crystal, symmetry, functional, surface energy σ [J m⁻²]
(10-17) rhombohedral PbSnTe2 surface, #166, r2SCAN, 0.23
(11-20) rhombohedral Ce2Co15Ga2 surface, #166, r2SCAN, 1.86